Simulation summary

molybdenum(111)/1L titanium trisulfide junction by r2SCAN+rVV10 with HSE06 band edges (remark: the sheet didn't stay whole; this method failed a lab check: a barrier's change between two contacts, against spectra) → Schottky barrier Φ_n 0.0604 eV, Schottky barrier Φ_p 1.05 eV
orthorhombic Sr2PdO3(001) on a trigonal hafnium disulfide (0001) substrate by r2SCAN+rVV10 → interfacial work of separation 0.512 J m⁻², shortest interatomic distance across the interface 3.10 Å, interfacial dipole shift -1.97 eV
cubic iridium(110) on a cubic sodium sulfide (110) substrate, lattice match 2 by r2SCAN+rVV10 → shortest interatomic distance across the interface 2.42 Å, interfacial dipole shift 2.88 eV
Nb3Ni/a-HfO2 by r2SCAN (remark: a learned potential made the glass; this method failed a lab check: effective work function on HfO₂) → EWF 3.80 eV
Fm-3m YSb(100) on Pnma GeSe(100) by r2SCAN+rVV10 (remark: this method failed a lab check: work of separation) → interfacial work of separation 0.667 J m⁻²
cuprite cuprous oxide (111) covered by tetragonal magnesium silicon arsenide (100) by r2SCAN+rVV10 with HSE06 band edges → VBM of MgSiAs2 relative to Cu2O 0.423 eV, CBM of MgSiAs2 relative to Cu2O 0.228 eV
marcasite-type nickel diantimonide (010) on a tetragonal copper dialuminide (101) substrate by r2SCAN+rVV10 → interfacial work of separation 1.55 J m⁻², shortest interatomic distance across the interface 2.41 Å, work function of NiSb2 minus that of CuAl2 0.120 eV
cubic titanium carbide (100) on a tetragonal InGaSb2(112) [zincblende (110)] substrate by r2SCAN+rVV10 (remark: this method failed a lab check: work of separation) → interfacial work of separation 0.885 J m⁻²
orthorhombic rubidium pentasulfide (001) on a tetragonal tristrontium silicate (101) substrate by r2SCAN+rVV10 → interfacial work of separation 1.00 J m⁻², shortest interatomic distance across the interface 1.55 Å, interfacial dipole shift 0.113 eV
MoTe2 on MoS2 by HSE06 with r2SCAN's spin-orbit shift → computed band gap E_g of MoS2 2.07 eV, computed band gap E_g of MoTe2 1.37 eV
AgMg(110)/strontium oxide (110) interface by r2SCAN+rVV10 (remark: this method failed a lab check: a work of adhesion's change between two substrates) → interfacial work of separation 1.38 J m⁻², effective work of adhesion min(W_sep, 2γ_metal) 1.38 J m⁻², wetting angle θ 74.5 deg
Pnma Sb2Se3(101) on Fd-3m Ge(100), fit 4 by r2SCAN+rVV10 with HSE06 band edges → VBM of Sb2Se3 relative to Ge -0.156 eV, CBM of Sb2Se3 relative to Ge 0.514 eV
trigonal silica(01-11) covered by cubic strontium fluoride (110) by r2SCAN+rVV10 with HSE06 band edges → VBM of SrF2 relative to SiO2 0.839 eV, CBM of SrF2 relative to SiO2 2.05 eV
monoclinic zinc metasilicate (100) on a titanium dioxide (101) [P4_2/mnm] substrate by r2SCAN+rVV10 → interfacial work of separation 1.34 J m⁻², shortest interatomic distance across the interface 1.92 Å, interfacial dipole shift -1.34 eV
rhombohedral antimony telluride (0001) covered by β-K2SO4(100) by r2SCAN+rVV10 with HSE06 band edges → VBM of K2SO4 relative to Sb2Te3 -1.71 eV, CBM of K2SO4 relative to Sb2Te3 5.66 eV
rhombohedral molybdenum disulfide (0001) on an orthorhombic palladium tetrafluoride (100) substrate by r2SCAN+rVV10 → interfacial work of separation 0.706 J m⁻², shortest interatomic distance across the interface 2.65 Å, interfacial dipole shift -4.46 eV
monoclinic strontium metaniobate (010) on a monoclinic Cu2SiSe3(010) substrate by r2SCAN+rVV10 → interfacial work of separation 0.688 J m⁻², shortest interatomic distance across the interface 1.67 Å, interfacial dipole shift -0.973 eV
cubic boron phosphide (111)B on a hexagonal tungsten diselenide (0001) substrate by r2SCAN+rVV10 → interfacial work of separation 0.435 J m⁻², shortest interatomic distance across the interface 3.45 Å, interfacial dipole shift 0.599 eV
hexagonal LaGa2(10-12) on a cubic titanium carbide (100) substrate by r2SCAN+rVV10 → interfacial work of separation 2.23 J m⁻², shortest interatomic distance across the interface 2.00 Å, work function of LaGa2 minus that of TiC -0.583 eV
hexagonal zinc sulfide (10-10) [4H polytype] covered by B1 sodium iodide (110) by r2SCAN+rVV10 with HSE06 band edges → VBM of NaI relative to ZnS -0.0206 eV, CBM of NaI relative to ZnS 1.01 eV
tungsten contact to InGaAs2(001) by r2SCAN → interfacial energy σ 2.02 J m⁻²
Ca2Sn3O8 (space group R-3m, no. 166) by DD-RSH-CAM with spin-orbit coupling → computed DD-RSH-CAM minimum direct gap minus fundamental gap 0.00 eV
interface of In0.0625Al0.9375N with aluminum nitride (substrate: AlN(10−10)) by HSE06+SOC → CBM of AlN relative to In0.0625Al0.9375N 0.458 eV, computed band gap E_g of In0.0625Al0.9375N 5.04 eV, computed band gap E_g of AlN 5.64 eV
trigonal SrZn2P2(10-11) on a tetragonal silver aluminum sulfide (110) substrate by r2SCAN+rVV10 → interfacial work of separation 0.598 J m⁻², shortest interatomic distance across the interface 2.33 Å, interfacial dipole shift -1.23 eV